A Si atom (bonded to 1 O at 1.67 Å and 3 Si at 2.32 to 2.38 Å; 5.4 Å from the defect's centre; 0.8 Å into the Si from the interface) at interstitial H (charge +1; 1.2 Å into the amorphous SiO2 from the interface) in a stack of SiO2/Si(111) was studied in PBEsol ΔSCF on HSE06 geometries (remark: atoms' shifts narrowly missed their lab check; one small model of the interface; a lower structure may be missing; the frozen core made Si's shifts 12% too large in test molecules), where its Si 2p BE shift (zero at the mean line inside defect-free Si) equals 1.15 eV, its silicon 2p chemical shift excluding final-state screening, referred to the average photoemission line inside the Si without the defect equals 0.85 eV and its core-hole relaxation contribution to the Si 2p photoelectron binding-energy shift, with zero at the mean line inside the defect-free silicon equals 0.30 eV.